Calculated properties

orthorhombic Mg2HgS3 [Fdd2], (010) face, 18.2 Å slab; SCAN+rVV10; IP: 6.51 eV
monoclinic TiSi3C4 [Cm], (010) face, 7.8 Å slab; HSE06; IP: 5.29 eV
monoclinic LuBiO4 [P2_1/c], (001) face, 7.6 Å slab; TASK; IP: 6.33 eV
tetragonal RbK2NbO4 [I-42m], (100) face, 5.9 Å slab; HSE06; IP: 5.41 eV
gamma-TeO2, (100) face, 6.4 Å slab; HISS; IP: 7.70 eV
monoclinic Na2CrF4 [P2_1/c], (010) face, 4.7 Å slab; SCAN+rVV10; IP: 3.44 eV
monoclinic ThZrTiO6 [Cm], (010) face, 5.8 Å slab; r2SCAN; IP: 6.28 eV
monoclinic GeSi5 [P2_1/m], (010) face, hydrogen-terminated film, 7.7 Å thick; HISS; IP: 5.32 eV
tetragonal K2CdSnS4 [I-42m], (001) face, 6.7 Å slab; HSE06; IP: 6.80 eV
orthorhombic NaCuF3 [Pnma], (001) face, 5.4 Å slab; r2SCAN+D4; IP: 6.55 eV
Sr5N2Se2 [C2/m], (100) surface, 11.5 Å film; r2SCAN; IP: 3.33 eV
tetragonal NaCuC2 [P4/mmm], (110) face, 15.8 Å slab; HLE17; IP: 6.33 eV